First-principles data

HSEsol run on monoclinic SrCF in C2/m, -1.5% equibiaxial strain in (001) finished: calculated energy band gap = 5.0 eV
mBEEF run on triclinic Mg4TiSnO8 in P-1 finished: calculated energy band gap = 3.1 eV
HISS run on SbCl5 in P21/c, at 2 GPa finished: calculated energy band gap = 3.6 eV
PBEsol run on orthorhombic MgHg3Se4 in Amm2 finished: calculated energy band gap = 0.0 eV
PBEsol+DMFT run on Tl2MnSnTe4 in I-42m, +2% biaxial strain in the (001) plane finished: calculated energy band gap = 0.8 eV
vdW-DF-C09 run on orthorhombic Li3NbS2Se2 in Cmm2 finished: calculated energy band gap = 2.4 eV
LDA run on cubic MnCr3Pt12 in Im-3m finished: calculated energy band gap = 0.0 eV
HSE06 run on monoclinic HfO2 in P2_1/c, +1.5% shear deformation between [010] and [001] finished: calculated energy band gap = 5.7 eV; vs measured: unstrained HfO2 (monoclinic, P21/c): band gap 5.8 eV
HSE06 run on orthorhombic Fe5Sn2Si in Cmmm, uniaxial [010] strain of -1.5% (remark: not the ground state) finished: calculated energy band gap = 0.0 eV
PBEsol+DMFT run on tetragonal TiCoIrPt in P4_222 finished: calculated energy band gap = 0.0 eV
HSE06 run on BaSnV2O8 in P-3m1 finished: calculated energy band gap = 4.8 eV
r2SCAN run on tetragonal FePt6Au in I4/mmm, using the FePt6Cu cell parameters finished: calculated energy band gap = 0.0 eV